compound  symmetry  case  theory  remark  result
F-doped amorphous Ga-Zn-O (one F_O, Ga:Zn = 5:1)  -  site: O, original coordination: 3 Ga (1.85, 1.86, 1.96 Å), Fermi level: CBM, reference states: ½F2 and ½O2  DD-PBE0  a learned potential made the glass; not checked against measurements; one site in one model; may include the glass's own relaxation  energy of formation for charge state +1 0.80 eV; energy of formation for charge state -1 0.06 eV
SiO2 (amorphous, 4.1 surface OH per nm²)  -  C atom (in C4H12NSi; bonded to 3 H and Si; one of 2 alike) of the adsorbed product of the step O-H* + SiMe2(NMe2)2 → O-SiMe2(NMe2)* + HNMe2, adsorbed at an areal density of 0.69/nm²  r2SCAN ΔSCF on r2SCAN+rVV10 geometries  not checked against measurements; one small patch, and a learned potential made the glass; the surface is metastable, as it has a lower form; the product may have lower forms  carbon 1s core-level shift (CLS) vs. the C atom with 3 H and one Si as nearest neighbours in the free SiMe2(NMe2)2 molecule 0.41 eV; initial-state shift ΔE_init(C 1s) relative to C bonded to 3 H and Si in a free SiMe2(NMe2)2 molecule 0.89 eV; final-state screening contribution to the C 1s core-level shift vs C bound to 3 H and one Si in gaseous bis(dimethylamino)dimethylsilane -0.48 eV
wurtzite AlN with B on 12.5% of the cation sites and Y on 12.5% of the cation sites  -  stress-free, one quasi-random Al36B6Y6N48 cell, lowest unconstrained path found for polarization reversal in 48 formula units  r2SCAN+rVV10  not checked against measurements  polarization reversal barrier 47.5 meV per formula unit
surface reaction SiHCH3* → SiCH3* + H* on the Si-terminated PtSi(011) surface (axes b < a < c)  -  -  r2SCAN+rVV10//rev-vdW-DF2  not checked against measurements  energy of reaction with all species adsorbed separately -0.51 eV
h-BN  No. 194  Co_B  DD-RSH-CAM  this method missed its lab check  maximum stable charge state 1 e
gaseous Te(OH)(OMe)  -  name: hydroxo(methoxo)tellurium  ωB97M-V//ωB97X-D3(BJ)  not checked against measurements  ionization energy without geometry relaxation 8.44 eV; IP_ad 8.13 eV; electron affinity (adiabatic) 1.08 eV; anion VDE 2.76 eV
Ti(HCl)(NH2)Cl* formation from Ti(NH3)Cl2* on N/Ti-terminated TiN(100)  -  -  optB88-vdW//rev-vdW-DF2  the same calculation in rev-vdW-DF2 missed its lab check  activation barrier relative to the adsorbed reactant 1.65 eV
H3PO4 attack on a SiF3-OSi(OH)3 cluster representing SiO2 with Si–O bond rupture in aqueous medium  -  microsolvated by 3 extra waters, 1 mol/L etchant, associative route  ωB97M-V/SMD//B3LYP-D4  this method missed its lab check  gas-phase electronic energy component of the Gibbs free energy of activation at 25 °C -78.6 kJ/mol; implicit solvation term in ΔG‡ (25 °C) 39.3 kJ/mol; zero-point energy contribution to the Gibbs free energy of activation at 25 °C 12.0 kJ/mol; thermal enthalpy contribution to ΔG‡ at 25 °C -8.1 kJ/mol; entropic barrier −TΔS‡ at 25 °C 76.2 kJ/mol